Simulation summary

Q: What does PBEsol give for the (100) face of Ni₇GaAs₂ [I4/mmm] (3.6 Å slab) (remark: doubtful: the cells may differ in a second way, such as a distortion that only some of them made, so their differences needn't come from the stated change)?
A: The density of states within about 0.2 eV of the Fermi energy is 1.014 states/eV per atom.

In the lab, undoped BP (zinc blende, F-43m) shows a band gap of 2.0 eV.
Q: What does HLE17 give for Sn at the B position (Sn_B) in wurtzite BP (4.17% Sn doping)?
A: The theoretical widest gap in the density of states around E_F is 1.682 eV and the theoretical electronic gap between occupied and empty levels is 0.000 eV.

Task: estimate the r²SCAN result for Ni8CrIn7 [Cmmm] (middle pair).
Answer: shortest Cr–Cr distance 4.360 Å

Task: estimate the HSE06 result for WMo₂Al [P4₂/mmc].
Answer: E_form -0.18 eV/atom

Task: estimate the r2SCAN+D3(BJ) result for HfPtSe₂Te₂ [Cm].
Answer: E_form -0.80 eV/atom

Task: estimate the r2SCAN+SOC result for the (110) face of PtPdCu₂ [Fm3̄m] (8.4 Å slab) (remark: doubtful).
Answer: density of states within about 0.2 eV of the Fermi energy 1.143 states/eV per atom

Task: estimate the r²SCAN result for the (112̄0) face of BaCaPt₂Ga₂ [P3̄m1] (4.4 Å slab).
Answer: γ_surf 0.76 J/m²

Q: What does PET-OMat-S+D3(BJ) (machine-learned potential) give for In at the Cu position (In_Cu) in Cu₂HgSnTe₄ [I4̄2m] (on 1 of 8 sublattice sites)?
A: The substitutional energy is 0.24 eV.

Q: What does r2SCAN+rVV10 give for Ga at the Al position (Ga_Al) in Heusler NbCo₂Al (on 1 of 8 sublattice sites)?
A: The substitutional energy is 0.39 eV.

Q: What does HSE06 give for Co₂Ni₃ [I4/mmm] (remark: doubtful: it includes the strain energy of another functional's geometry)?
A: The E_form is -0.07 eV/atom.

Task: estimate the BLYP result for the (001) surface of WPt12 [Im-3] (3.7 Å film) (remark: doubtful: it includes the strain energy of another functional's geometry).
Answer: γ_surf 1.34 J/m²

Task: estimate the LDA result for Cd at the Y position (Cd_Y) (next to 1 Sn and 5 Te) in Y₄SnTe₄ [C2/m] (8.33% Cd doping).
Answer: density of states within about 0.4 eV of the Fermi energy 0.222 states/eV per atom

Q: What does PET-OMat-S (machine-learned potential) give for YbAl₂Si₂ [P3̄m1] (remark: doubtful: it relaxed to a cell whose proportions differ from the given one's by over 8%)?
A: The cell volume per atom is 19.6 Å³/atom.

Task: estimate the HSE06 result for the (112̄0) face of Zr₃N₄ [R3̄m] (8.5 Å slab).
Answer: γ_surf 2.13 J/m²

Task: estimate the PBEsol result for N at the C position (N_C) in Ge₆Si₃C [I4̄m2] (on 1 of 5 sublattice sites).
Answer: density of states within about 0.4 eV of the Fermi energy 0.124 states/eV per atom

Q: What does rev-vdW-DF2 give for AgBO2 [C2/c]?
A: The cell volume per atom is 12.3 Å³/atom.

Task: estimate the HSE06 result for a neutral Al vacancy defect (Vac_Al) (next to 6 Al, 2 Ru and 4 W) in W₂RuCuAl₄ [Pmm2] (simulation box of 32 atoms).
Answer: density of states within about 0.4 eV of the Fermi energy 0.326 states/eV per atom

Task: estimate the r²SCAN result for Fe substituting for Pt in Zr3Pt2AuAl3 [P31m] (1 in 6).
Answer: substitutional energy 2.74 eV

Q: What does TM give for the (112̄0) face of Na₂SrO₂ [P3̄m1] (7.5 Å slab)?
A: The EA is 1.87 eV.

Task: estimate the PET-OMat-S (machine-learned potential) result for the (101) face of Mg₂Pd₃Zn [P4/mmm] (11.4 Å slab).
Answer: γ_surf 1.32 J/m²

Task: estimate the PBEsol result for Ti at the vanadium position (Ti_V) (site 1 of 2) in V₃Mo₅ [P4/mmm] (on 1 of 12 sublattice sites).
Answer: density of states within about 0.4 eV of the Fermi energy 0.642 states/eV per atom

Q: What does HISS give for Zn₂ZrGe₂ [Cmcm]?
A: The theoretical bandgap energy is 0.00 eV.

Task: estimate the HSE06 result for a neutral Co vacancy (next to 4 Al, 4 Co and 4 W) in TiWCo3Al3 [P-4m2] (32-atom cell).
Answer: density of states within about 0.4 eV of the Fermi energy 0.292 states/eV per atom, spin polarisation in the vicinity of the Fermi level -19.35 %, total spin magnetic moment of the cell 25.27 Bohr magnetons and largest single-site spin moment (m_max) 2.129 Bohr magnetons

Task: estimate the HSE06 result for a neutral Ca vacancy defect (Vac_Ca) in Ca₆Mg₂N [Fm3̄m] (simulation box of 36 atoms).
Answer: density of states within about 0.4 eV of the Fermi energy 0.639 states/eV per atom